DFT (PBEsol) run on HfSi2 (C2/c), Ca substituting for Hf, 1 in 10 finished: substitution energy = 1.50 eV
HSE06 hybrid DFT run on beta-diarsenic tritelluride, substitutional palladium impurity at the tellurium site (Pd_Te) (3-fold site), 1-in-21 replacement (remark: doubtful: it includes the strain energy of another functional's geometry) finished: substitution energy = -0.11 eV
N12 run on AlO₄Pt (I4₁md, no. 109), substitutional nitrogen impurity at the oxygen site (N_O) (next to 2 Al and 1 Pt), 1-in-16 replacement (remark: doubtful: it includes the strain energy of another functional's geometry) finished: substitution energy = 4.06 eV
MACE-MPA-0 (machine-learned potential) run on Al₅NbRh₄ (P4/mmm, no. 123), substitutional tantalum impurity at the niobium site (Ta_Nb), 1-in-4 replacement finished: substitution energy = 0.18 eV
BEEF-vdW run on δ-AuSn (P6₃/mmc, no. 194), substitutional germanium impurity at the gold site (Ge_Au), 1-in-16 replacement (remark: doubtful: it includes the strain energy of another functional's geometry) finished: substitution energy = 0.78 eV
DFT (PBEsol) run on Hf2Zr2VN5 (R-3m), S substituting for N (next to 3 Hf and 3 Zr), 1 in 20 (remark: doubtful: two programs disagree under PBEsol) finished: substitution energy = 2.52 eV
DFT-LDA run on MgPd5 (R32), Au substituting for Pd (next to 2 Mg and 10 Pd), 1 in 20 (remark: doubtful: it includes the strain energy of another functional's geometry) finished: substitution energy = -0.20 eV
MACE-MPA-0+D3(BJ) (machine-learned potential) run on cubic strontium titanium trioxide, substitutional magnesium impurity at the titanium site (Mg_Ti), 1-in-7 replacement finished: substitution energy = 5.34 eV
HSE06 hybrid DFT run on BrHN₂Sr₄ (R3̄m, no. 166), substitutional carbon impurity at the nitrogen site (C_N), 1-in-8 replacement finished: substitution energy = 3.70 eV
vdW-DF-C09 run on Al₂GeSe (I4̄2d, no. 122), substitutional sulfur impurity at the selenium site (S_Se), 1-in-10 replacement (remark: doubtful: it includes the strain energy of another functional's geometry) finished: substitution energy = -0.44 eV
PET-OMAD-S (machine-learned potential) run on MoS₂Se₂Ta, substitutional phosphorus impurity at the sulfur site (P_S) (next to 2 Mo and 1 Ta) in a sheet, 1-in-12 replacement finished: substitution energy = 1.80 eV
DFT (PBEsol) run on trichromium silicide (Pm3̄n, no. 223), substitutional silver impurity at the silicon site (Ag_Si), 1-in-8 replacement finished: substitution energy = 3.85 eV
PET-MAD-S 1.6 (machine-learned potential) run on Cd₃S₂Te₂Zn (Pm, no. 6), substitutional arsenic impurity at the sulfur site (As_S) (next to 4 Cd), 1-in-8 replacement finished: substitution energy = 1.73 eV
r2SCAN meta-GGA run on SrMo6Se8 (R-3), Te substituting for Se (3-fold site), 1 in 16 finished: substitution energy = 1.11 eV
r2SCAN+D4 run on BaI2O6 (C2/c), N substituting for O (site 3 of 3), 1 in 24 finished: substitution energy = 4.78 eV
DFT (PBEsol) run on GaAl2BP4 (Amm2), Zn substituting for Al, 1 in 8 finished: substitution energy = 1.10 eV